Simulation summary

Crystal & Symmetry & Case & Theory & Remark & Initial-state C 1s binding-energy shift from the perfect crystal (one atom 3.5 Å from the defect's centre, the lower in value of 2 sorts there) [eV] & Initial-state C 1s binding-energy shift from the perfect crystal (one atom 3.5 Å from the defect's centre, the higher in value of 2 sorts there) [eV] \\
\hline
4H-carborundum & P6_3mc, No. 186 & (O_i–Si_C) defect complex, 4H, q = 0, C site (4 × Si at 1.89 Å) & DFT (r2SCAN) & such values missed their lab check & 0.02 & 0.20 \\